PBEsol run on TiCu2Al in P4mm, no. 99, neutral missing aluminum atom (site 2 of 3), relative to the pure elements, supercell of 48 atoms (remark: doubtful) finished: formation enthalpy = 0.60 eV
r2SCAN+D3(BJ)-ATM run on HfPtSe2Te2 in Cm, no. 8 finished: cell volume per atom = 26.3 Å³ per atom
r2SCAN+rVV10 run on 4Hc-TaSe2 finished: cell length a = 3.451 Å, lattice parameter c = 25.80 Å [measured: a = 3.436, c = 25.532 Å (4Hc)]
vdW-DF-cx run on La2Rh3ZnP4 in P-4m2, In substituting for Zn, 1 in 4 finished: average DOS within approximately ±0.4 eV of the Fermi level = 0.373 states/eV per atom
PBEsol run on Y2ZnAl in P4/mmm finished: ΔE_f = -0.41 eV per atom
SCAN run on LaPbO2Cl in P21/m, no. 11, (001) face, 15.8 Å slab finished: valence band maximum below the vacuum level = 5.37 eV
LDA run on TiNi6Ge6 in P6/mmm, no. 191, (10-11) face, 3.8 Å slab (remark: doubtful: it includes the strain energy of another functional's geometry) finished: γ_surf = 1.67 J/m²
HISS+SOC run on Pb4S3Se in P21/m, no. 11, (010) face, 8.4 Å slab finished: electron affinity = 3.54 eV
HISS run on U2SbN2 in I4/mmm, no. 139, (101) face, 3.6 Å slab (remark: doubtful: it includes the strain energy of another functional's geometry) finished: γ_surf = 0.99 J/m²
PBEsol run on Li4Hf3TiRh4Pb4 in P-43m, no. 215 finished: conduction-band effective mass = 3.39 m₀
MACE-MPA-0+D3(BJ) (machine-learned potential) run on Y4ScAlO9 in P21/c, no. 14 finished: bulk elastic modulus = 114 GPa
PET-OMat-S (machine-learned potential) run on Sc2Fe2CSn2 in C2/m, no. 12, (010) face, 8.4 Å slab finished: γ_surf = 1.39 J/m²
HSE06 run on ZnAl2SiAs4 in I-42m, no. 121 finished: cell volume per atom = 22.3 Å³ per atom
MS-B86bl run on Pd3B2 in R-3c, no. 167 finished: average DOS within approximately ±0.4 eV of the Fermi level = 0.159 states/eV per atom
rev-vdW-DF2 run on Al8P3As2Sb3 in Cm, no. 8, silicon at the arsenic position (site 1 of 2), sublattice concentration 1/4 (remark: doubtful: it includes the strain energy of another functional's geometry) finished: ΔE_sub = 1.56 eV
r²SCAN run on Zr3NbBi in C2/m, no. 12, (100) face, 10.9 Å slab finished: calculated band gap E_g = 0.00 eV
revTPSS run on c-BN, iron at the boron position, sublattice concentration 1/27 finished: calculated largest gap near E_F = 1.218 eV, calculated E_gap (HOMO-LUMO) = 0.000 eV [measured: undoped BN (zincblende, F-43m): band gap 6.4 eV (300 K, indirect)]
r²SCAN run on BaSr2Ag6 in P6/mmm, no. 191, (10-10) face, 21.4 Å slab finished: mean NN distance = 2.972 Å, slab thickness d between the centres of the outermost atoms = 19.23 Å, shortest interatomic contact = 2.728 Å
HSE06 run on Rb2KTeH in P4/mmm, no. 123, arsenic at the tellurium position, sublattice concentration 1/8 finished: ΔE_sub = 2.85 eV
r²SCAN run on CaLa4Te5 in I4/m, no. 87, phosphorus at the tellurium position (next to 1 Ca and 5 La), sublattice concentration 1/15 finished: cell length a = 10.19 Å, lattice parameter c = 6.441 Å, average distance from the impurity site to the 6 nearest atoms = 2.963 Å, relative change in mean atomic volume = -1.217 %
HSE12 run on PtNi3Al4 in I4/mmm, no. 139 finished: average DOS within approximately ±0.4 eV of the Fermi level = 0.290 states/eV per atom
PBEsol run on NbVB in I4/mmm, no. 139, (100) face, 4.9 Å slab finished: WF = 4.08 eV
HSE06 run on HfPd3Te7Se in P3m1, no. 156, phosphorus at the tellurium position (site 2 of 7), sublattice concentration 1/21 (remark: doubtful: it includes the strain energy of another functional's geometry) finished: ΔE_sub = 0.83 eV
HSE06 run on V5W4 in P-3m1, no. 164, molybdenum at the tungsten position (next to 8 V), sublattice concentration 1/16 finished: ΔE_sub = -0.09 eV